{"formula": "Li2HfMoO6", "sg": "R3", "case": "+0.8% biaxial strain in the (0001) plane", "xc": "GGA-PBEsol", "strain energy per atom [meV atom⁻¹]": 1.170, "average in-plane stress (tensile positive) [GPa]": 2.350}
{"formula": "RuO4", "sg": "C2/c", "case": "-1.6% [001] uniaxial strain", "xc": "rev-vdW-DF2", "strain energy per atom [meV atom⁻¹]": 0.444, "uniaxial normal stress (compression negative) [GPa]": -0.347}
{"formula": "Hf3Nb3C5", "sg": "Cm", "case": "(100) biaxial strain, ε = -3%", "xc": "MACE-MPA-0 (machine-learned potential)", "strain energy per atom [meV atom⁻¹]": 36.55, "average in-plane stress (tensile positive) [GPa]": -15.88}
{"formula": "CoNiGeSi", "sg": "Pmn21", "case": "+2.4% uniaxial strain along [010]", "xc": "SevenNet-0 (machine-learned potential)", "strain energy per atom [meV atom⁻¹]": 0.980, "uniaxial normal stress (compression negative) [GPa]": 0.945}
{"formula": "CoAgCu2", "sg": "C2/m", "case": "(001) biaxial strain, ε = +3%", "xc": "EAM (force field)", "strain energy per atom [meV atom⁻¹]": 3.621, "average in-plane stress (tensile positive) [GPa]": 1.305}
{"formula": "LaBiAl2O6", "sg": "R32", "case": "(0001) biaxial strain, ε = -1%", "xc": "r2SCAN+D3(BJ)-ATM", "strain energy per atom [meV atom⁻¹]": 3.197, "average in-plane stress (tensile positive) [GPa]": -4.836}
{"formula": "2H-WSe2", "sg": "P63/mmc", "case": "-2% biaxial strain in the (0001) plane", "xc": "PET-OMAD-S+D3(BJ) (machine-learned potential)", "strain energy per atom [meV atom⁻¹]": 12.58, "average in-plane stress (tensile positive) [GPa]": -5.454}
{"formula": "KSc3VP4", "sg": "P-43m", "case": "(001) biaxial strain, ε = +1.2%", "xc": "PET-OMat-S (machine-learned potential)", "strain energy per atom [meV atom⁻¹]": 1.563, "average in-plane stress (tensile positive) [GPa]": 0.739}
{"formula": "W2SSe2Te", "sg": "Cm", "case": "shear strain of +3.6% between the [001] and [010] directions", "xc": "r2SCAN+D3(BJ)", "strain energy per atom [meV atom⁻¹]": 6.588, "shear stress [GPa]": 2.756}
{"formula": "B2NP", "sg": "R3m", "case": "+1.5% biaxial strain in the (0001) plane, other dimensions held", "xc": "PET-OMAD-S (machine-learned potential)", "strain energy per atom [meV atom⁻¹]": 5.734, "average in-plane stress (tensile positive) [GPa]": 6.926}
{"formula": "hollandite-type KIr4O8", "sg": "I4/m", "case": "-1% [001] uniaxial strain", "xc": "MACE-MPA-0 (machine-learned potential)", "strain energy per atom [meV atom⁻¹]": 0.764, "uniaxial normal stress (compression negative) [GPa]": -1.877}
{"formula": "wurtzite ZnSe", "sg": "P63mc", "case": "+1.6% strain along [0001], no Poisson relaxation", "xc": "Stillinger-Weber (force field)", "strain energy per atom [meV atom⁻¹]": 1.919, "uniaxial normal stress (compression negative) [GPa]": 1.713}
{"formula": "ordered W0.5Mo0.5S2", "case": "nanosheet, biaxial in-plane strain ε = -1.5%", "xc": "Stillinger-Weber (force field)", "strain energy per atom [meV atom⁻¹]": 5.960, "mean normal membrane stress (tension positive) [N/m]": -2.348}
{"formula": "Ba2ZrTiO6", "sg": "P4/mmm", "case": "(110) biaxial strain, ε = -1%", "xc": "GGA-PBE", "strain energy per atom [meV atom⁻¹]": 3.119, "average in-plane stress (tensile positive) [GPa]": -3.363}
{"formula": "Te", "sg": "Pm-3m", "case": "+1.5% shear strain between [110] and [001]", "xc": "r2SCAN+D3(BJ)", "strain energy per atom [meV atom⁻¹]": 0.125, "shear stress [GPa]": 0.075}
{"formula": "ordered Ge0.5Si0.5O2", "sg": "Cmmm", "case": "(100) in-plane biaxial strain of +1%, no out-of-plane cell relaxation", "xc": "rigid-ion Morse (force field)", "strain energy per atom [meV atom⁻¹]": 3.882, "average in-plane stress (tensile positive) [GPa]": 6.853}